Calculated properties

1. Zn replacing Ga near the interface between an Al2O3 overlayer and GaN(0001), in the GaN, 3.4 Å away from interface 1 with Al2O3, gallium face (0001): DFT-HSE06 (remark: one site in one model; shallow levels aren't counted) thermodynamically stable charge state for E_F at the GaN valence band maximum 0.00 e, stable charge state at the CBM of GaN -1 e